First-principles data

TiTa4W5 in P4/mmm | PBEsol | D(E) averaged from about 0.2 eV below to about 0.2 eV above E$_F$ 0.885 states/eV per atom | Voigt–Reuss–Hill shear modulus 73.73 GPa | polycrystalline Young's modulus (Hill) 201.5 GPa | elastic modulus C$_{11}$ 365.8 GPa | elastic modulus C$_{12}$ 184.1 GPa | elastic modulus C$_{13}$ 201.9 GPa